Crystal; Space group; System; Theory; Remark; Computed largest eigenvalue gap in the neighborhood of the Fermi level [eV]
calcium sulphate; F-43m; neutral S monovacancy, 24-atom simulation cell; hybrid DFT (HSE06); doubtful; 3.432